a-InGaZnO4 at a low density of 5.53 g/cm³, In atom (bonded to 6 O at 2.08 to 2.28 Å), defect-free, melt-quenched sample 2
functional: r²SCAN
remark: such values missed their lab check, which had only other elements; a learned potential made the glass; the sign means little, as η is near 1
¹¹⁵In NMR quadrupolar coupling parameter C_Q: -156 MHz
ηQ: 0.98